Simulation summary

| crystal | system | theory | remark | result |
|---|---|---|---|---|
| aqueous cleavage of the B-O bond of B(OH)2-OSi(OH)3 (a cluster model of borosilicate glass) by OH⁻ with N(CH3)4⁺ | 3 additional explicit water molecules, 1 M preassociated etchant, associative pathway | ωB97M-V/SMD//B3LYP-D4 | this method missed its lab check | gas-phase electronic part of the Gibbs energy barrier at 25 °C 80.3 kJ/mol; continuum solvation part of the Gibbs energy barrier at 25 °C -39.3 kJ/mol; zero-point part of the Gibbs energy barrier at 25 °C -4.1 kJ/mol; thermal enthalpy part of the Gibbs energy barrier at 25 °C 1.2 kJ/mol; entropic (-TΔS) part of the Gibbs energy barrier at 25 °C -2.5 kJ/mol |
| wurtzite gallium mononitride | vacancy on the Ga sublattice paired with a F-for-N substitution, charge -1, atom: Ga with 3 N at 1.89 to 1.91 Å and 1 F at 2.06 Å, 2.1 Å from the defect | r²SCAN ΔSCF | such values missed their lab check, which had only other elements | core-level Ga 2p binding-energy shift (relative to the perfect crystal) 0.60 eV; initial-state part of the Ga 2p shift (relative to the perfect crystal) 0.51 eV; final-state (screening) part of the Ga 2p shift (relative to the perfect crystal) 0.09 eV |
| the gas-phase ligand exchange TiBr4 + BH3 → TiHBr3 + BH2Br | - | PBE0-D3(BJ)//ωB97X-D3(BJ) | not checked against measurements | reaction enthalpy at 298 K 85.4 kJ/mol |
| methylated a-SiO2 representing SiOCH, with surface densities of 2.8 nm⁻² for Si-CH3 and 1.4 nm⁻² for OH | reaction O-H* + Ru(EtCp)(dmpd) → O-Ru(EtCp)* + Hdmpd (Ru(EtCp)(dmpd) = (2,4-dimethylpentadienyl)(ethylcyclopentadienyl)ruthenium) at a full inhibitor layer of butylphosphonic acid (bound by BuPO3H2 + OH* → PC4H10O3* + H2O; 0.7 per nm²), simulation cell cross-section 1.45 nm² | rev-vdW-DF2//r²SCAN+rVV10 | not checked against measurements; one patch of a glass that a learned potential made; the slab may have a lower form; the top may be a constrained point on the way into the layer | transition-state energy (relative to the separated reactants) 1.39 eV; shift of the transition-state energy by the inhibitor (inhibited less uninhibited surface, each at its best site) 0.91 eV |